Computed values

Mg on Hf's site next to interstitial H in monoclinic HfO2 (P21/c) (net spin 0 μB at charge +1 and 1 μB at charge 0) was studied in DD-r²SCAN (remark: one charge is never the lowest (negative U)), where its configuration coordinate displacement ΔQ for the +1/0 transition equals 4.47 amu^½ Å and its largest shift in atomic position between the relaxed +1 and 0 charge states equals 0.70 Å.